Calculations on monoclinic HfO2 (P21/c) (on a (101) polar-phase template at -1% epitaxial strain, each phase in its own minimum-energy orientation) with PBEsol (remark: not checked against measurements; the monoclinic phase is strongly distorted) yield an average ion-clamped dielectric constant ε_∞ of 4.93.